amorphous InGaZnO4, O atom (bonded to 3 Ga; 3.04 Å from the defect) at an O vacancy (charge 0; the missing O was bonded to 1 In, 1 Ga and 1 Zn; nearest metals In at 1.6 Å, Ga at 1.7 Å, Zn at 2.2 Å, Zn at 3.0 Å and Ga at 3.6 Å) / HSE06 on r2SCAN geometries (remark: such values missed their lab check; a learned potential made the glass) / ¹⁷O NMR quadrupolar coupling parameter C_Q: 6.43 MHz
amorphous InZnO_x (In/Zn = 1/3), O atom (bonded to 1 In and 3 Zn; 3.33 Å from the defect) at interstitial H (charge +1; as a hydroxyl; nearest metals Zn at 2.4 Å, Zn at 2.4 Å, Zn at 2.5 Å, Zn at 2.9 Å and Zn at 2.9 Å) / LAK on r2SCAN geometries (remark: such values missed their lab check; a learned potential made the glass) / ¹⁷O NMR quadrupolar coupling parameter C_Q: 2.17 MHz
amorphous In-Ga-Zn oxide (In:Ga:Zn = 1:1:2), O atom (bonded to 2 In and 2 Zn at 1.91 to 2.28 Å), defect-free, quenched sample 3 / r²SCAN (remark: such values missed their lab check; a learned potential made the glass) / ¹⁷O NMR quadrupolar coupling parameter C_Q: -2.70 MHz / EFG tensor asymmetry: 0.54
amorphous multicomponent oxide with In, Ga and Zn cations in a mole ratio of 3:1:2, O atom (bonded to 3 In; 2.78 Å from the defect) at an O vacancy (charge 0; the missing O was bonded to 2 In and 1 Ga; nearest metals In at 1.7 Å, In at 1.9 Å, Ga at 2.3 Å, In at 3.3 Å and In at 3.7 Å) / r²SCAN (remark: such values missed their lab check; a learned potential made the glass; it may ionize in a larger cell) / ¹⁷O NMR quadrupolar coupling parameter C_Q: 4.78 MHz / EFG tensor asymmetry: 0.37
amorphous multicomponent oxide with In, Ga and Zn cations in a mole ratio of 4:2:3, O atom (bonded to 3 In and 1 Ga; 3.94 Å from the defect) at an O vacancy holding two H (charge 0; as two H on metals; the missing O was bonded to 4 In; nearest metals In at 2.1 Å, In at 2.2 Å, In at 2.6 Å, In at 2.6 Å and In at 3.3 Å) / r²SCAN (remark: such values missed their lab check; a learned potential made the glass) / ¹⁷O NMR quadrupolar coupling parameter C_Q: 1.48 MHz / EFG tensor asymmetry: 0.89
amorphous multicomponent oxide with In, Ga and Zn cations in a mole ratio of 1:4:1, O atom (bonded to 3 Ga; 3.79 Å from the defect) (the 2nd highest in coupling of 3 such) at interstitial H (charge -1; as a hydroxyl; nearest metals Ga at 2.4 Å, In at 2.4 Å, Ga at 2.6 Å, Ga at 2.7 Å and Ga at 3.3 Å) / LAK on r2SCAN geometries (remark: such values missed their lab check; a learned potential made the glass; metals trap two of the electrons, and in HSE06 such forms are almost never as stable as charge +1; includes a lasting rearrangement of the glass) / ¹⁷O NMR quadrupolar coupling parameter C_Q: 4.76 MHz
amorphous InGaO_x (In/Ga = 1/1), O atom (bonded to 1 In and 2 Ga; 3.88 Å from the defect) at interstitial H (charge +1; as a hydroxyl; nearest metals Ga at 2.4 Å, In at 2.7 Å, Ga at 3.0 Å, Ga at 3.0 Å and In at 3.1 Å) / r²SCAN (remark: such values missed their lab check; a learned potential made the glass) / ¹⁷O NMR quadrupolar coupling parameter C_Q: 5.08 MHz / EFG tensor asymmetry: 0.86
amorphous multicomponent oxide with In, Ga and Zn cations in a mole ratio of 2:1:1, O atom (bonded to 2 In and 1 Ga; 3.07 Å from the defect) at interstitial H (charge +1; as a hydroxyl; nearest metals Zn at 2.3 Å, Ga at 2.4 Å, Zn at 2.9 Å, Zn at 3.0 Å and In at 3.0 Å) / r²SCAN (remark: such values missed their lab check; a learned potential made the glass; the structure isn't a minimum in HSE06) / ¹⁷O NMR quadrupolar coupling parameter C_Q: 5.77 MHz / EFG tensor asymmetry: 0.50
amorphous In-Ga oxide (In:Ga = 1:2), O atom (bonded to 1 In and 2 Ga at 1.81 to 2.13 Å) (the higher in coupling of 2 such), defect-free, quenched sample 1 / r²SCAN (remark: such values missed their lab check; a learned potential made the glass) / ¹⁷O NMR quadrupolar coupling parameter C_Q: 4.56 MHz / EFG tensor asymmetry: 0.48
amorphous multicomponent oxide with In, Ga and Zn cations in a mole ratio of 1:3:6, O atom (bonded to 2 Ga and 2 Zn at 1.92 to 2.01 Å), quenched structure 4, no defects / r2SCAN with semicore states (remark: such values missed their lab check; a learned potential made the glass) / ¹⁷O NMR quadrupolar coupling parameter C_Q: 2.92 MHz
amorphous multicomponent oxide with In, Ga and Zn cations in a mole ratio of 3:2:1, O atom (bonded to 2 In and 1 Ga at 1.88 to 2.24 Å), quenched structure 1, no defects / r²SCAN (remark: such values missed their lab check; a learned potential made the glass) / ¹⁷O NMR quadrupolar coupling parameter C_Q: 5.30 MHz / EFG tensor asymmetry: 0.46
amorphous InZnO_x (In/Zn = 5/1), O atom (bonded to 3 In and 1 Zn; 2.57 Å from the defect) at an O vacancy holding two H (charge +2; as one H on metal and a hydroxyl; the missing O was bonded to 4 In and 1 Zn; nearest metals Zn at 2.0 Å, In at 2.3 Å, In at 2.6 Å, In at 2.7 Å and In at 2.8 Å) / LAK on r2SCAN geometries (remark: such values missed their lab check; a learned potential made the glass) / ¹⁷O NMR quadrupolar coupling parameter C_Q: 2.30 MHz